With PBEsol, we obtain for InRh$_2$VNb (space group I4mm, No. 107) an energy of mixing from V2Rh2In and Nb2Rh2In in the I4/mmm structure of 17.94 meV/atom.
With HSE06, we obtain for a neutral Ta-on-Nb antisite (site 3 of 3) in TaNb3O10 (space group P1) (28-atom cell) a theoretical widest gap near the Fermi level of 3.852 eV and a theoretical gap between filled and empty levels of 3.852 eV.
Calculations on neutral titanium on the bismuth site ($\mathrm{Ti_{Bi}}$) in BiGaPd$_2$Ti$_2$ (space group I$\bar{4}$2d, No. 122) (24-atom cell) with r²SCAN yield a mean outward shift of the defect site's first shell of neighbours of -0.199 Å and a largest shift of a host atom of 0.204 Å.
With r2SCAN+rVV10+SOC, we obtain for PdHfSi (space group P$\bar{6}$2m, No. 189) a theoretical band gap of 0.00 eV.
Calculations on In$_3$Rh$_2$(0001) (space group P$\bar{3}$m1, No. 164) (10.9 Å film) with LDA (remark: doubtful: it includes the strain energy of another functional's geometry) yield a surface energy of 1.15 J/m2.
Calculations on Au substituting for Cu (site 2 of 2) in MgCu2Zn10 (space group P-1) (1 in 4) with PBEsol yield a density of states within about 0.4 eV of the Fermi level of 0.277 states/eV per atom.
With r²SCAN, we obtain for V2Cu5Ni (space group P-4m2) a density of states within about 0.4 eV of the Fermi level of 0.741 states/eV per atom.
Calculations on CuLaO$_3$(010) (space group Pbcm, No. 57) (12.6 Å film) with HSE06 yield a theoretical band gap of 2.02 eV.
Calculations on Mn$_2$YPN(100) (space group Cmcm, No. 63) (5.4 Å film) with r2SCAN+rVV10 yield a surface energy of 2.05 J/m2.
Calculations on Al$_3$CuPd$_4$(110) (space group P4/mmm, No. 123) (8.6 Å film) with PBEsol yield a surface energy of 1.48 J/m2.
Calculations on Co$_5$W(10$\bar{1}$0) (space group P$\bar{6}$2m, No. 189) (3.8 Å film) with HSE06 yield a theoretical band gap of 0.00 eV.
With r²SCAN, we obtain for ruthenium incorporated on the chromium sublattice ($\mathrm{Ru_{Cr}}$) in IrCr$_3$ (space group Pm$\bar{3}$n, No. 223) (1 in 24) a density of states within about 0.4 eV of the Fermi level of 1.227 states/eV per atom.
With vdW-DF3-opt2, we obtain for germanium incorporated on the aluminum sublattice ($\mathrm{Ge_{Al}}$) (next to 4 P) in ordered Ga$_{0.6}$Al$_{0.4}$P$_{0.6}$Sb$_{0.4}$ (space group R3m, No. 160) (25% Ge) a density of states within about 0.4 eV of the Fermi level of 0.109 states/eV per atom.
Calculations on Au$_6$Pd$_2$Cr(001) (space group C2/m, No. 12) (6.1 Å film) with PBEsol (remark: not the ground state) yield a surface energy of 1.40 J/m2.
With rev-vdW-DF2, we obtain for Pt3Si (space group C2/m) a density of states within about 0.4 eV of the Fermi level of 0.338 states/eV per atom.
With PET-OMAD-S (machine-learned potential), we obtain for a neutral tin vacancy defect ($\mathrm{Vac_{Sn}}$) in ordered Sn$_{0.2}$Ge$_{0.2}$Si$_{0.6}$ (space group C2/m, No. 12) (30-atom cell, from the pure elements) a formation energy of 1.43 eV.
With r2SCAN+D3(BJ), we obtain for CuSr$_2$Ge$_2$O$_7$(100) (space group P$\bar{4}$2$_1$m, No. 113) (4.1 Å film) an ionization potential of 5.22 eV.
Calculations on Ga$_4$Sr$_3$ (space group Immm, No. 71) with PBEsol yield a bulk modulus of 37 GPa.
Calculations on CrV$_4$Ti(010) (space group C2/m, No. 12) (10.4 Å film) with SCAN+rVV10 (remark: doubtful: it includes the strain energy of another functional's geometry) yield a surface energy of 2.70 J/m2.
Calculations on the (100) surface of SrCoSi (space group P4/nmm) (5.8 Å film) with HSEsol yield a work function of 2.59 eV.
Calculations on PbSr$_2$(001) (space group Pnma, No. 62) (5.0 Å film) with r²SCAN (remark: doubtful) yield a work function of 2.10 eV.
With HSE06, we obtain for Ni$_3$TiSi$_4$ (space group Pmc2$_1$, No. 26) a density of states within about 0.4 eV of the Fermi level of 0.303 states/eV per atom.
With r²SCAN, we obtain for the (100) surface of BaZnO2 (space group Pna21) (12.6 Å film) a surface energy of 0.54 J/m2.
Calculations on molybdenum incorporated on the chromium sublattice ($\mathrm{Mo_{Cr}}$) in Ru$_3$Cr (space group P$\bar{6}$m2, No. 187) (1 in 9) with r2SCAN+rVV10 yield a density of states within about 0.4 eV of the Fermi level of 0.987 states/eV per atom.
Calculations on a (100) surface slab of AgCsBr$_2$ (about 10 Å thick) with HSEsol yield a theoretical band gap of 3.41 eV.
Calculations on Y$_2$SiSe(11$\bar{2}$0) (space group R$\bar{3}$m, No. 166) (12.1 Å film) with r²SCAN yield a mean distance to the nearest neighbour of 2.823 Å, a distance between the film's outermost nuclei of 10.50 Å and a shortest distance between two atoms of 2.727 Å.
With r²SCAN, we obtain for gold incorporated on the gallium sublattice ($\mathrm{Au_{Ga}}$) in spinel Ga$_2$ZnO$_4$ (space group Fd$\bar{3}$m, No. 227) (12.5% Au) a lattice constant a of 8.428 Å, a mean distance from the doped site to its 6 nearest neighbours of 2.178 Å and a change in volume per atom of 2.859 %.
Calculations on gold incorporated on the cobalt sublattice ($\mathrm{Au_{Co}}$) in AgCoRu$_6$ (space group P4/mmm, No. 123) (1 in 4) with SOGGA (remark: doubtful: it includes the strain energy of another functional's geometry) yield a substitution energy of 1.24 eV.
Calculations on SrNi4O8 (space group R-3m) with OFR2 yield a density of states within about 0.4 eV of the Fermi level of 0.564 states/eV per atom, a spin polarisation near the Fermi level of 56.22 % and a largest spin moment on one atom of 1.094 μB.
With PBEsol, we obtain for Sc$_2$YLaO$_6$ (space group Pmn2$_1$, No. 31) an electron effective mass of 1.77 m_e.
With PBEsol, we obtain for CsI$_4$(001) (space group P2$_1$/c, No. 14) (10.2 Å film) an ionization potential of 5.54 eV.
With r²SCAN, we obtain for the (100) surface of TiIn2 (space group Cmmm) (6.3 Å film) a surface energy of 1.05 J/m2.